Compound & System & Functional & Remark & Result \\
\hline
rs-AlN with 16.7 cation% Fe & 0 GPa, Al40Fe8N48 quasirandom supercell, single configuration & r2SCAN+rVV10 & the same calculation in HSE06 missed its lab check; a structure wasn't relaxed in its final electronic state; an electronic state is unsure; a structure has almost no gap, so the k-mesh may be too coarse & calculated band gap (counting any defect levels) 0.11 eV \\
vacancy-compensated Mg-doped Pca2₁ Hf0.5Zr0.5O2, Mg on 3.12% of cation sites and vacancies on 1.56% of O sites & in-plane cell vectors of the polar phase's (001) plane scaled by +3% biaxial strain, own orientation of lowest energy, one special quasi-random Zr16Hf15MgO63 cell & HSE06 on r2SCAN+rVV10 geometries & not checked against measurements & calculated band gap (counting any defect levels) 5.30 eV \\
Sn-doped BaZrO3 perovskite (4 Sn replacing Zr per 8 f.u.) & space group P2/m, single quasi-random configuration, relaxed stress-free cell & GGA-PBEsol & not checked against measurements; its symmetry isn't settled & calculated band gap 2.94 eV \\
Mg:ZrO2 in the antipolar Pbca phase, 6.25 cation% Mg, with compensating V_O on 3.12% of O sites & in-plane cell vectors of the polar phase's (111) plane scaled by -2% biaxial strain, own orientation of lowest energy, one special quasi-random Zr30Mg2O62 cell & r²SCAN & not checked against measurements & calculated band gap (counting any defect levels) 4.17 eV \\